compound  symmetry  case  method  remark  result
Si–Si bond cleavage in the silicon cluster model SiF3-SiH3 by OH⁻ in the presence of N(CH3)4⁺ in aqueous solution  -  3 extra explicit H2O, [preassociated etchant] = 1 M, associative alternative to the lowest-energy path found  PBE0-D3(BJ)/SMD//B3LYP-D4  this method missed its lab check; rough, as a constrained structure stands in for a saddle  ΔG‡ at 25 °C (maximum rise in G from the reactants or any prior minimum) 75.5 kJ mol⁻¹
amorphous In-Zn-O with In:Zn = 5:1  -  O atom (neighbours Zn at 1.89 Å (which has 4 O), In at 2.07 Å (5 O), In at 2.14 Å (5 O), In at 2.34 Å (4 O); 2.79 Å from the defect) at an O vacancy (charge 0; the missing O was bonded to 3 In; nearest metals In at 1.5 Å, In at 1.9 Å, In at 2.7 Å, In at 2.8 Å and Zn at 2.9 Å), spectral broadening 1 eV, measured ZnO peak used as the energy calibration standard  r²SCAN with a full core hole  not checked against measurements; a learned potential made the glass  O K-edge absorption cross section at the 1st of 2 peaks 1.02 Mb; maximum cross-section σ_max of O K-edge absorption peak 2 of 2 0.68 Mb
H:Si(100)-2×1 with both atoms of every dimer singly terminated  -  reaction Si-H* + AlMe3 → Si-Me* + AlHMe2 (ligand's swap with surface hydrogen), computational cell spanning 1.18 nm^2  rev-vdW-DF2//r²SCAN+rVV10  not checked against measurements  forward barrier from the adsorbed state 0.88 eV; E(TS) − E(separated reactants) 0.38 eV; reverse barrier from the adsorbed products 0.89 eV; overall energy barrier including desorption (largest rise from any state to a subsequent one) 0.88 eV
clean monoclinic HfO2(-111) surface  -  surface Hf atom (bonded to 6 O, and to C of the adsorbate; 0.7 Å below the adsorbate-free surface's top heavy atom) beside the adsorbed product of the step GaEt3 → GaEt2* + Et*, surface coverage 0.76 nm⁻²  r²SCAN ΔSCF on r²SCAN+rVV10 geometries  its lab check passed, but had no case like this; the product may have lower forms; less sure for a transition metal in a compound  ΔEB(Hf 4f7/2) relative to the substrate line -0.48 eV; Hf 4f7/2 BE shift from the substrate line (initial-state part only) -0.51 eV; ΔBE_final(Hf 4f7/2) vs. substrate peak 0.03 eV
the reaction Rh(EtCp)(chd)* → Rh(cyclo[CH2CHCHCHCHCH])(EtCp)* + H* on Rh(111) precovered with 5.7 NH per nm²  -  1.57 nm² cell, chd: 1,3-cyclohexadiene  r²SCAN+rVV10//rev-vdW-DF2  the same calculation in rev-vdW-DF2 missed its lab check on clean surfaces' barriers; the slab's lower magnetic state isn't used  Ea from the adsorbed reactant 1.34 eV; transition-state energy referenced to the vapour-phase reactant 0.10 eV
amorphous Ga-Zn oxide (Ga:Zn = 2:1)  -  Ga atom (bonded to 4 O; 3.71 Å from the defect) at interstitial H (charge -1; as H on metal; nearest metals Ga at 1.6 Å, Zn at 1.8 Å, Ga at 2.9 Å, Ga at 3.2 Å and Zn at 3.2 Å)  HSE06 on r²SCAN geometries  such values missed their lab check; a learned potential made the glass; usually not the lowest form at this charge  C_Q(⁷¹Ga) 11.7 MHz
amorphous phase of In-Ga-Zn-O with 2:1:2 cation stoichiometry  -  Ga atom (bonded to 4 O; 2.64 Å from the defect) at interstitial H (charge -1; as a hydroxyl; nearest metals Ga at 2.3 Å, Ga at 2.5 Å, Ga at 2.6 Å, Zn at 2.6 Å and In at 2.6 Å)  LAK on r²SCAN geometries  such values missed their lab check; a learned potential made the glass; metals trap two of the electrons, and in HSE06 such forms are almost never as stable as charge +1; includes a lasting rearrangement of the glass  C_Q(⁷¹Ga) 19.0 MHz
wurtzite AlN  P63mc  Zn on Al's site next to Zr on Al's site, charge -1, spin 1/2, about Cs symmetry, nucleus: Al with 4 N at 1.87 to 1.88 Å, 2.95 Å from the atom with the most spin, mean of 2 alike  r²SCAN on HSE06 geometries  the isotropic part lacks core polarization  ²⁷Al Fermi contact coupling A_iso 14.1 MHz; ²⁷Al anisotropic hyperfine constant b (A∥ = a + 2b) 0.62 MHz
aqueous cleavage of the Si-Si bond of Si(OH)-Si at a corner of a ten-atom silicon cage capped with H, as on a (111) face (a cluster model of silicon), by HF2⁻ with NH4⁺  -  microsolvated by 3 additional H2O, c(preassociated etchant) = 1 mol/L, associative path  PBE0-D3(BJ)/SMD//B3LYP-D4  this method missed its lab check  ΔG‡ at 25 °C (maximum rise in G from the reactants or any prior minimum) 76.1 kJ mol⁻¹; per-bond log10 TST rate (rate in s⁻¹) for 1 M preassociated etchant at T = 25 °C -0.5
gaseous WCl2Br3  -  name: tribromodichlorotungsten  binary-encounter-Bethe (BEB) theory on Hartree-Fock orbitals with an ωB97M-V threshold  not checked against measurements; its ionization threshold is unsure  k_ion (Maxwellian electrons, kBT = 2 eV) 4.8e-16 m³/s; k_ion (Maxwellian electrons, kBT = 3 eV) 4.2e-15 m³/s
4H-SiC  -  Fe in an interstitial position, polytype 4H, total charge Q = -2  r2SCAN  such values missed their lab check; the frozen core may make Si's shifts 10 to 20% too large  initial-state Si 2p core-level binding-energy shift relative to the perfect crystal, averaged over 6 atoms 2.2 Å from the defect center -0.92 eV; initial-state Si 2p core-level binding-energy shift relative to the perfect crystal, averaged over 3 atoms 3.8 Å from the defect center -0.91 eV
cubic C  Fd-3m  Cu in an interstitial position, uncharged, spin moment 1 μB per defect, 1e20 defects per cm³  PBEsol (partly with r²SCAN force constants) + T-matrix and Boltzmann transport  the same calculation in r2SCAN missed its lab check; leaves out scattering by the defect's spin or reorientation; rough, as its electronic state depends on the k-points; the force constants are rough  κ_lat at 300 K with defect-induced IFC changes alone (defect mass set to zero) 560 W/m·K
gaseous Cr(CO)4(CNMe)⁻  -  doublet, anion of: tetracarbonyl(methyl isocyanide)chromium  ωB97X-D3(BJ)  -  stockholder (Hirshfeld) charge on Cr 0.14 e; min. signed Hirshfeld charge on one CO ligand -0.28 e; most positive stockholder (Hirshfeld) charge on a single carbon monoxide ligand -0.21 e; Hirshfeld fragment charge, CNMe -0.20 e; Hirshfeld Nα − Nβ for the Cr atom 0.30; minimum Hirshfeld spin population of an individual coordinated CO -0.01
fluorinated bixbyite In2O3(111), with 3.4 F per nm²  -  ligand transfer F* + Al(CH3)3 → CH3* + AlF(CH3)2, which hands CH3 to a top In atom (originally bonded to 3 O and 3 F; already with 2 CH3 in place of as many F; already 2.7 Å from its original site), 1.78 nm² cell  r²SCAN+rVV10  other bonds change too  zero-point energy correction to the reaction energy, from separated reactants to separated products 0.03 eV
orthorhombic Ni2Si  Pnma  solute Cd atoms, rich limits from the elemental reference phases or the onset of spontaneous vacancy formation, neglecting secondary compound phases  r2SCAN  this method missed its lab check  equilibrium activation energy for diffusion by the Ni vacancy mechanism, relative to its most stable site (Ni-rich limit) 4.27 eV; activation energy for Ni-vacancy-mediated diffusion at equilibrium under Si-rich conditions, referenced to the most stable site 1.43 eV
unterminated amorphous Al2O3  -  recoil ejection of Al from the surface, PKA: Al with 4 Al–O bonds to the surface, depth from topmost atom: 1.23 Å, direction: outward normal, cell: 1.11 nm², temperature: 0 K  PBEsol on r²SCAN geometries  not checked against measurements; a learned potential made the glass  single-point removal energy of neutral Al with no geometry optimization 15.28 eV